First-principles data

compound  system  functional  remark  result
ordinary Si–Si bond in the vicinity of the Si(001)/SiO2 interface  site in the amorphous SiO2 film, 0.2 Å off interface 2, bonds to 1 oxygen and 3 silicon  r2SCAN meta-GGA  one site in one model; shallow levels aren't counted  Fermi-level-independent charge state within the band gap of Si 0.00 e
reaction SiCl2SiCl3* → SiCl3* + SiCl2* on Si-terminated C54-TiSi2(111) precovered with 8.8 Si per nm²  1.36 nm² surface supercell  harmonic transition-state theory on r2SCAN+rVV10//rev-vdW-DF2  the same calculation in rev-vdW-DF2 missed its lab check on clean surfaces' barriers; the barrier may be too high, as the path starts above the reactants' lowest state  log10 k_fwd (s⁻¹) at 200 °C 0.7; log10 k_fwd (s⁻¹) at 300 °C 2.9; log10 k_fwd (s⁻¹) at 400 °C 4.3; base-10 logarithm of the per-site reverse rate constant in s⁻¹ at 300 °C and unit coverages -0.2